Task: estimate the r2SCAN+D4 result for Sb4SiTe7 (P-3m1).
Answer: surface V_Te formation energy 0.52 eV